According to HSE06 hybrid DFT, Y4Si3 in I-43d has a computed band gap of 0.0 eV. According to r2SCAN meta-GGA, MgPd₁₂Au₃ in P4/mmm, no. 123 has a plasma frequency of 5.13 eV, a rms Fermi velocity of 3.82 ×10⁵ m/s, a resistivity times mean free path of 9.01 ×10⁻¹⁶ Ω m², a lowest plasma frequency of 4.86 eV, a highest plasma frequency of 5.26 eV and a resistivity times mean free path along best axis of 8.71 ×10⁻¹⁶ Ω m². At the r2SCAN meta-GGA level, Ti2Ga3 in P4/m shows a resistivity times mean free path along worst axis of 19.4 ×10⁻¹⁶ Ω m². At the r2SCAN+U level, Ba₂NiTcO₆ in R3̄m, no. 166 shows an electron mass (in the ab plane) of 7.2 m_e and an electron mass (along c) of 6.7 m_e. At the r2SCAN meta-GGA level, Sc₅ZrCo₆ in Cmmm, no. 65 shows a log moment slope with log volume of 2.01 and a hydrostatic bulk modulus of 107 GPa. At the r2SCAN meta-GGA level, Au4BiSb in Amm2 shows a states at Fermi level with spin-orbit coupling of 0.38 per eV per atom. According to r2SCAN meta-GGA, Ta₆RuRh in I4/mmm, no. 139 has a nearest neighbours (Ta–Rh) of 2.78 Å, a nearest neighbours (Ta–Ru) of 2.78 Å and a nearest neighbours (Ta–Ta) of 2.82 Å. At the r2SCAN+rVV10 level, C₃H₃O₂N₄I in P1̄, no. 2 shows an electron mass (at 10° from [1−10]) of 3.5 m_e, an electron mass (at 13° from [110]) of 4.7 m_e and an electron mass (at 5° from the normal to the ab plane) of 50 m_e. According to r2SCAN meta-GGA, Ca2In5Ga in I4/mmm has a plasma frequency of 7.15 eV, a rms Fermi velocity of 10.7 ×10⁵ m/s, a resistivity times mean free path of 10.8 ×10⁻¹⁶ Ω m², a lowest plasma frequency of 7.11 eV, a highest plasma frequency of 7.23 eV and a resistivity times mean free path along best axis of 10.4 ×10⁻¹⁶ Ω m². At the r2SCAN+rVV10 level, SrYMnSe₄ in P2₁/m, no. 11 shows a bulk over shear modulus of 2.94, a longitudinal sound speed of 3.65 km/s, a transverse sound speed of 1.76 km/s, a mean sound speed of 1.98 km/s, a Debye temperature of 202 K and a minimum lattice thermal conductivity of 0.47 W/(m K). According to r2SCAN meta-GGA, NaPdGaO4 in Imma has a mean Bader charge (Na) of 0.87 e, a mean Bader charge (Pd) of 1.46 e, a mean Bader charge (Ga) of 1.96 e and a mean Bader charge (O) of -1.07 e. At the r2SCAN+rVV10 level, recoil-free γ-ray resonance absorption by antimony-121 in Rb₂SbBrCl₆ in P1̄, no. 2 shows an isomer shift against InSb (Sb) of 3.42 mm/s, a quadrupole coupling (Sb) of -2.74 mm/s, a field gradient Vzz (Sb) of 6.25 ×10²¹ V/m² and a field gradient's asymmetry (Sb) of 0.14. At the r2SCAN + spin-orbit coupling level, LaCrSi in Pnma, no. 62 shows a magnetic anisotropy constant of 0.21 MJ/m³ and a magnetic anisotropy energy of 0.088 meV per magnetic atom. According to r2SCAN meta-GGA, Y₁₇Al₁₂ in I4̄3m, no. 217 has an electrons per atom (filled shells, Y 4d) of 2.2, a band centre from the Fermi level (filled shells, Y 4d) of -1.27 eV, an electrons per atom (filled shells, Al 3p) of 2.3 and a band centre from the Fermi level (filled shells, Al 3p) of -2.22 eV. According to HSE06 hybrid DFT, FrCmTe2 in R-3m has a computed least direct gap of 2.05 eV and a computed band gap with spin-orbit coupling of 1.70 eV. At the HSE06 hybrid DFT level, samarium pyrosilicate (Sm₂Si₂O₇) in P2₁/c, no. 14 (remark: 4f levels left out) shows a computed least direct gap of 6.50 eV. According to r2SCAN+rVV10, Ca₂CuZn₂Sb₃ in P6₃/mmc, no. 194 has an electrons per atom (filled shells, Cu 3d) of 9.8, a band centre from the Fermi level (filled shells, Cu 3d) of -3.40 eV, an electrons per atom (filled shells, Zn 3d) of 10, a band centre from the Fermi level (filled shells, Zn 3d) of -8.02 eV, an electrons per atom (filled shells, Sb 5s) of 1.8 and a band centre from the Fermi level (filled shells, Sb 5s) of -10.06 eV. According to r2SCAN+U, CaNiTi(PO₄)₃ in R3c, no. 161 has a magnetisation of 0.051 T and a spin polarisation at Fermi level of 100 %. According to r2SCAN+rVV10, Cs₂Hg₂ThS₅ in P2/c, no. 13 has an energy above hull of 5 meV/atom, a cohesive energy of 3.78 eV/atom, a density of 5.76 g/cm³ and a formation energy with spin-orbit coupling of -1.310 eV/atom. At the r2SCAN meta-GGA level, Ca5Au3 in I4/mcm shows a states at the Fermi level per eV per atom of its element (Ca 3d) of 0.47 and a states at the Fermi level per eV per atom of its element (Au 5d) of 0.038. At the r2SCAN meta-GGA level, TiAgAu2 in P4/mmm shows a nearest neighbours (Ti–Au) of 2.80 Å and a nearest neighbours (Ag–Au) of 2.92 Å. At the r2SCAN meta-GGA level, NiAuAs4 in P21/c shows a permittivity at 633 nm (ε1) of 8.8 and a permittivity at 633 nm (ε2) of 33. At the r2SCAN meta-GGA level, Cu₄AuZn₈ in I4/mmm, no. 139 shows a reflectance (450 nm) of 77 %, a reflectance (550 nm) of 75 %, a reflectance (633 nm) of 75 % and a reflectance (650 nm) of 75 %. At the r2SCAN meta-GGA level, Fe2Co4Zn2C in I4/mmm shows a formation energy of 0.0 eV per atom.